Computed values

[RPBE] PrRhAl [Pnma], (101) surface: adsorption energy of H by RPBE = -0.462 eV, adsorption energy of CO by RPBE = -1.53 eV, adsorption energy of H less that of CO by RPBE = 1.07 eV
[RPBE] MnTi2O4 [Pnnm], (021) surface: adsorption energy of H by RPBE = 0.09 eV, adsorption energy of O by RPBE = -0.19 eV, adsorption energy of H less that of O by RPBE = 0.28 eV